First-principles data

amorphous-phase InGaZnO4, O atom (bonded to 1 Ga and 2 Zn; to 1 Ga and 3 Zn without the defect; 2.71 Å from the defect) at an O vacancy (charge 0; the missing O was bonded to 1 In, 1 Ga and 1 Zn; nearest metals In at 1.6 Å, Ga at 1.7 Å, Zn at 2.2 Å, Zn at 3.0 Å and Ga at 3.6 Å); r2SCAN (remark: such values missed their lab check; a learned potential made the glass); nuclear quadrupole coupling constant C_Q of ¹⁷O: 3.39 MHz; electric field gradient asymmetry parameter: 0.52